{"formula": "decomposition of surface-bound Ti(C2H4)I3 to surface-bound TiI3 and C2H4 on aluminum-terminated Al3Ti(110)", "xc": "optB88-vdW//rev-vdW-DF2", "remark": "the same calculation in rev-vdW-DF2 missed its lab check; the program warned about an electronic state", "activation barrier relative to the adsorbed reactant [eV]": 0.37}
{"formula": "amorphous 1:3:6 indium-gallium-zinc oxide", "case": "Zn atom (bonded to 4 O; to 3 O without the defect; 3.68 Å from the defect) at interstitial H (charge +1; as a hydroxyl; nearest metals Ga at 2.4 Å, Zn at 2.4 Å, Zn at 2.6 Å, Ga at 3.2 Å and Zn at 3.4 Å)", "xc": "r2SCAN", "remark": "such values missed their lab check; a learned potential made the glass", "C_Q(⁶⁷Zn) [MHz]": 36.1, "EFG asymmetry parameter η": 0.52}